BeHgZnS3 (P3m1) / LDA / mean atomic volume: 19 Å^3/atom
Rb2NaP (P6_3/mmc), (0001) in-plane biaxial strain of +0.75% / PET-OMAD-S (machine-learned potential) / mean atomic volume: 33 Å^3/atom
Fe6ZnGe (P4/mmm) / SevenNet-0 (machine-learned potential) / lowest zone-center optical phonon frequency (negative if imaginary): 70.99 cm⁻¹
NbNS (Immm) / r²SCAN (remark: without LO-TO splitting) / highest phonon wavenumber at q = 0 (without LO–TO splitting): 950 cm⁻¹
Cu2GeTe3 (P31m) / GGA-PBEsol (remark: metallic, and in good metals electrons carry most of the heat; the lattice part leaves out scattering by electrons, so may be too high) / lowest zone-center optical phonon frequency (negative if imaginary): 33.96 cm⁻¹ / average κL at 300 K: 1.599 W/m-K / in-plane (⊥ c) lattice thermal conductivity at 300 K: 1.490 W/m-K / lattice thermal conductivity parallel to c (300 K): 1.816 W/m-K / isotopically pure lattice thermal conductivity κ_pure at 300 K, averaged over x, y and z: 1.609 W/m-K; vs measured: Cu2GeTe3 (phase not stated): thermal conductivity 0.13 W/(cm K) (300 K, with excess Ge), thermal conductivity 13 W/(m K) (sample with excess Te), thermal conductivity 13 W/(m K) (polycrystal, 298 K)
CsCa4P2As (P4/mmm) / GGA-PBEsol / directional harmonic mean hole mass ⟨1/mh*⟩⁻¹: 0.489 m_e / stiffness matrix element C11: 56.44 GPa / stiffness matrix element C12: 13.30 GPa / stiffness matrix element C13: 4.26 GPa / stiffness matrix element C33: 23.67 GPa
Cs2MgTiTe4 (I-42m) / r²SCAN / mean atomic volume: 39 Å^3/atom
KLuPo2 (P63/mmc) / SG4 (remark: doubtful) / average high-frequency dielectric constant: 8.524 / polarization-averaged long-wavelength refractive index: 2.920
Hg3Zn2S5 (Imm2) / AM05 / calculated lowest direct bandgap: 0.276 eV
ScGaZnO4 (R3m), (0001) in-plane biaxial strain of +1.5% / HISS / calculated lowest direct bandgap: 5.170 eV
MgIrZn2 (P4/mmm) / LDA / calculated E_gap: 0.0 eV
marcasite iron disulphide, external pressure of 4 GPa / HSE / calculated lowest direct bandgap: 2.778 eV
Nb2Ru (P4/mmm) / optB86b-vdW / mean atomic volume: 16 Å^3/atom
Mg2AuN (R3m) / WC (remark: doubtful: it includes the strain energy of another functional's geometry) / ΔHf: -0.6 eV per atom
VPdSi (P63/mmc) / TM (remark: doubtful: it includes the strain energy of another functional's geometry) / ΔHf: -0.4 eV per atom
PdAuIn2 (P-3m1), (0001) in-plane biaxial strain of -1.5% / PET-OMat-S (machine-learned potential) / lowest zone-center optical phonon frequency (negative if imaginary): 81.91 cm⁻¹
GaB3N2Sb2 (Imm2) / PBEsol+D3(BJ) / D(E) averaged from about 0.2 eV below to about 0.2 eV above EF: 0.206 states/eV per atom
SrCaNCl (R3m) / mBEEF / mean atomic volume: 21 Å^3/atom
InAl2P2Sb (I-4m2) / GGA-PBEsol / calculated E_gap: 0.9 eV
AlBN2 (P-4m2), -4.5% strain applied along the [100] axis / GGA-PBEsol / energy relative to the unstrained structure: 29.75 meV atom⁻¹ / stress along the uniaxial loading direction (positive for tension): -27.40 GPa
BaSrPdAg (Amm2), (001) in-plane biaxial strain of +2% / GGA-PBEsol / D(E) averaged from about 0.2 eV below to about 0.2 eV above EF: 0.544 states/eV per atom / mean magnitude of the group velocity on the Fermi surface: 4.642 10⁵ m/s / energy relative to the unstrained structure: 3.781 meV atom⁻¹ / mean in-plane stress (negative in compression): 0.992 GPa
BeCuAgGeS4 (I-4) / HISS+SOC / calculated E_gap: 2.1 eV
Au5Ag (Cmmm), -0.5% strain applied along the [010] axis / r²SCAN / D(E) averaged from about 0.2 eV below to about 0.2 eV above EF: 0.273 states/eV per atom / energy relative to the unstrained structure: 0.092 meV atom⁻¹ / stress along the uniaxial loading direction (positive for tension): -0.227 GPa
HfSn2S5Se (Cm), -4.5% strain along the [001] axis, no transverse cell relaxation / r²SCAN+D3(BJ) / lowest zone-center optical phonon frequency (negative if imaginary): 37.74 cm⁻¹